GGA-PBEsol gives VMoN2 [P-3m1] a lowest ω_opt(Γ) (< 0 if imaginary) of 233.1 cm⁻¹.

GFN1-xTB (tight binding) predicts that Si5 Sn1 [P3m1] (sheared by +1.2% between the [0001] and [11-20] axes) has a lowest ω_opt(Γ) (< 0 if imaginary) of 51.15 cm⁻¹.

SevenNet-0 (machine-learned potential) predicts that Co7 Ge6 Nb4 [Im-3m] has a lowest ω_opt(Γ) (< 0 if imaginary) of 56.69 cm⁻¹.

PET-OMat-S (machine-learned potential) predicts that C1 N1 Ta1 W1 [P4/mmm] has a lowest ω_opt(Γ) (< 0 if imaginary) of -150.8 cm⁻¹.

GGA-PBE predicts that Fe1 Pd1 Zn2 [P4/mmm] has a lowest ω_opt(Γ) (< 0 if imaginary) of 114.3 cm⁻¹.

PBE+D3(BJ) gives B1 Ga1 N1 P1 [P-6m2] (biaxial ε∥ = +1%, (0001) plane) a lowest ω_opt(Γ) (< 0 if imaginary) of 22.60 cm⁻¹.

MACE-MPA-0 (machine-learned potential) gives C1 N1 Ta2 Ti2 [Pm] a lowest ω_opt(Γ) (< 0 if imaginary) of 73.63 cm⁻¹.

GFN1-xTB (tight binding) predicts that As1 In3 P2 [P3m1] has a lowest ω_opt(Γ) (< 0 if imaginary) of 29.31 cm⁻¹.

LCBOP (force field) gives an ultrathin sheet of C (biaxial strain ε∥ = +3.2%) a lowest ω_opt(Γ) (< 0 if imaginary) of 832.1 cm⁻¹.

PET-MAD-S 1.6 (machine-learned potential) gives Al1 Cu1 S1 Se1 [R3m] (biaxial ε∥ = -2.25%, (11-20) plane) a lowest ω_opt(Γ) (< 0 if imaginary) of 57.88 cm⁻¹.

GGA-PBEsol predicts that beta-Si3N4 has a lowest ω_opt(Γ) (< 0 if imaginary) of 174.4 cm⁻¹.

GFN1-xTB (tight binding) predicts that As3 Ga2 In1 [I-4m2] (biaxial ε∥ = +2.4%, (001) plane) has a lowest ω_opt(Γ) (< 0 if imaginary) of 39.26 cm⁻¹.